tetragonal Ga$_2$AlBP$_4$ (space group I-42m) was studied in TASK, where its calculated energy band gap equals 1.9 eV.
Within SG4, hexagonal FrLaO$_2$ (space group P6$_3$/mmc) is found to have a calculated energy band gap of 2.8 eV.
Within HSE06, monoclinic SrAlSiP$_3$ (space group P2$_1$) is found to have a calculated energy band gap of 2.4 eV.
Within r2SCANh, orthorhombic Cd$_3$ZnSe$_4$ (space group Amm2) (+2.4% shear strain between [010] and [100]) is found to have a calculated energy band gap of 1.6 eV.